Computed values

## substrate-free ZrO2 film 16 cation layers thick, cut parallel to the (100) plane of the tetragonal P42/nmc crystal, hkl relative to a 3.6 Å × 3.6 Å × 5.2 Å cell, unpassivated
r2SCAN+rVV10 results
remark: not checked against measurements
mean cation–anion bond length in cation layer 1 (numbered from the surface, average of the two faces): 2.116 angstrom
mean cation–anion bond length in cation layer 2 (numbered from the surface, average of the two faces): 2.148 angstrom
mean cation–anion bond length in cation layer 3 (numbered from the surface, average of the two faces): 2.116 angstrom
mean cation–anion bond length in cation layer 4 (numbered from the surface, average of the two faces): 2.156 angstrom
mean cation–anion bond length in cation layer 5 (numbered from the surface, average of the two faces): 2.145 angstrom
mean cation–anion bond length in cation layer 6 (numbered from the surface, average of the two faces): 2.158 angstrom

## substrate-free HfO2 film 6 cation layers thick, cut parallel to the (001) plane of the tetragonal P42/nmc crystal, orientation given for a 3.6 × 3.6 × 5.2 Å bulk cell, each surface carrying 3 adsorbed H2O per 25 Å²
r2SCAN+rVV10 results
remark: not checked against measurements; the film left that phase as it relaxed, and what it became depends on the search; some molecules are loosely bound and turn easily; sensitive to the arrangement of H
mean bond length in cation plane 1 from the higher-E_vac surface: 2.112 angstrom
mean bond length in cation plane 2 from the higher-E_vac surface: 2.109 angstrom
mean bond length in cation plane 3 from the higher-E_vac surface: 2.109 angstrom
mean bond length in cation plane 4 from the higher-E_vac surface: 2.109 angstrom
mean bond length in cation plane 5 from the higher-E_vac surface: 2.109 angstrom
mean bond length in cation plane 6 from the higher-E_vac surface: 2.111 angstrom